DFT results

Calculations on ReRu₂Ir in No. 63 (compare: mixture) with BEEF-vdW yield a formation energy in BEEF-vdW of -0.172 eV per atom, a spread of the formation energy over BEEF-vdW's ensemble of 0.024 eV per atom, a spread of the energy above the mixture of its competing phases of 4 meV per atom and a share of the ensemble in which it lies below the mixture of its competing phases of 100 %.
With r²SCAN+rVV10, we obtain for the (311) facet of Cs₃Ga₆Ge₇As₄ in No. 216 a surface energy of 0.61 J/m2.
Calculations on hingganite YBeSiO₄(OH) with hybrid DFT (HSE06) yield a theoretical least direct gap of 6.92 eV.
With DFT (r2SCAN), we obtain for NaAg₂CuHf₂O₆ in No. 12 a volume of 14.2 Å³/atom.
Calculations on LiMgOF in No. 123 with DFT (r2SCAN) yield a bulk modulus of 105 GPa.
Calculations on CuSc₁₅O₁₆(SeO₃)₈ in No. 1 with DFT (r2SCAN) yield a formation energy of -2.61 eV/atom.
Calculations on ScZr₅O₆ in No. 189 with DFT (r2SCAN) yield a density of 6.45 g/cm³, a cohesive energy of 7.02 eV/atom and a states at Fermi level of 0.259 per eV per atom.
Calculations on PbSnTe₂ in No. 26 with r²SCAN+rVV10 yield a density of 7.31 g/cm³, an energy above competing phases of 30 meV/atom and a cohesive energy of 3.25 eV/atom.
Calculations on AlGeTaO₆ in No. 102 with DFT (r2SCAN) yield a density of 6.97 g/cm³, an energy above competing phases of 37 meV/atom and a cohesive energy of 6.32 eV/atom.
With r²SCAN+rVV10, we obtain for CaPb₂WO₆ in No. 14 a density of 8.74 g/cm³ and a cohesive energy of 5.61 eV/atom.
With r²SCAN+rVV10, we obtain for a neutral tellurium monovacancy (V_Te) in Ba₅Bi₂Te₂ in No. 63 a change of the net moment by a vacancy of 0.60 μB.
With SCAN, we obtain for Pb₂GeO₆ in No. 60 a volume of 12.3 Å³/atom.
Calculations on MoSb11As12Te36 in Pm with r²SCAN+rVV10 yield a magnetic moment of 0.00 μB/atom.
With DFT (r2SCAN), we obtain for the (001) surface of Ba3Ca4H12BrCl in I4mm a surface energy of 0.10 J/m2.
With DFT (r2SCAN), we obtain for the (100) surface of BaMgHfSe4 in Pnma a surface energy of 0.56 J/m2.
With r²SCAN+rVV10, we obtain for magnesium tin nitride in No. 115 a volume of 13.8 Å³/atom.